SG4 run on Ta2AgF12 [P-1] (remark: doubtful: it includes the strain energy of another functional's geometry) finished: formation energy = -2.7 eV/atom
r2SCAN meta-GGA run on CdZnPb2As4 [I-4] finished: formation energy = -0.1 eV/atom
PET-MAD-S 1.6 (machine-learned potential) run on In3Te [No. 166] finished: formation energy = -0.2 eV/atom
r2SCAN+SOC run on Ir2BaBAs [No. 107] (remark: doubtful: it includes the strain energy of another functional's geometry) finished: formation energy = -0.7 eV/atom
PBEsol+D3 run on Cd2SnPbP4 [I-4] finished: formation energy = 0.0 eV/atom
MS-B86bl run on ZrHf7C3N5 [No. 156] (remark: doubtful: it includes the strain energy of another functional's geometry) finished: formation energy = -1.3 eV/atom
r2SCAN meta-GGA run on Ti4Ag4Cu4AlGa3 [P-43m] finished: formation energy = -0.1 eV/atom
r2SCAN meta-GGA run on GaHg2CsSe4 [No. 23] finished: formation energy = -0.7 eV/atom
MACE-MPA-0 (machine-learned potential) run on CoTi3Hf3Sb2 [No. 189] finished: formation energy = -0.4 eV/atom
DFT-LDA run on La2IrPd [Fm-3m] (remark: doubtful: it includes the strain energy of another functional's geometry) finished: formation energy = -0.6 eV/atom
WC run on TeSO4 [Ima2] (remark: doubtful: it includes the strain energy of another functional's geometry) finished: formation energy = -1.0 eV/atom
HSE06 hybrid DFT run on Al3PtTaTi [No. 38] (remark: doubtful: it includes the strain energy of another functional's geometry) finished: formation energy = -0.6 eV/atom
r2SCAN+D3(BJ) run on Mg4Se2IBr3 [No. 8] finished: formation energy = -1.7 eV/atom
DFT (PBEsol) run on RbSbF3Br [P-1] finished: formation energy = -2.2 eV/atom
MACE-MPA-0 (machine-learned potential) run on Sn8Pb2SeSTe8 [No. 65] finished: formation energy = -0.3 eV/atom
PET-OMat-S (machine-learned potential) run on Pd2K4H6BrCl [No. 44] finished: formation energy = -0.6 eV/atom
DFT-LDA run on Hg2Cd2MgS5 [No. 119] (remark: doubtful: it includes the strain energy of another functional's geometry) finished: formation energy = -0.7 eV/atom
PET-MAD-S 1.6+D3(BJ) (machine-learned potential) run on ZnLi2SiS2Te2 [No. 5] finished: formation energy = -0.9 eV/atom
r2SCAN+D3(BJ) run on TaZr2Te6 [No. 12], two-dimensional (2D) nanosheet, 1L finished: formation energy = -0.7 eV/atom
PET-OMat-S (machine-learned potential) run on CuAu2Sr [No. 166] finished: formation energy = -0.5 eV/atom
DFT (PBEsol) run on SrLaNSe [Pca21] finished: formation energy = -1.6 eV/atom
rVV10 run on ZrTiSnS6 [R3] finished: formation energy = -1.1 eV/atom
PET-OMAD-S (machine-learned potential) run on BaPtAuBi2 [P21/m] finished: formation energy = -0.6 eV/atom
r2SCAN meta-GGA run on sudovikovite (platinum diselenide) (remark: doubtful: it includes the strain energy of another functional's geometry) finished: formation energy = -0.4 eV/atom